Calculated properties

Crystal	System	Method	Remark	q(E<sub>F</sub> = E<sub>VBM</sub>), GaAs [e]	q(E<sub>F</sub> = E<sub>CBM</sub>), GaAs [e]
interstitial H near the interface of pseudomorphic In0.5Ga0.5P on GaAs(001)	0.4 Å into the GaAs from interface 1, bonded to 1 P at charge +1, bonded to 1 Ga at charge -1	HISS	one site in one model; shallow levels aren't counted; its depth differs with its charge	1	-1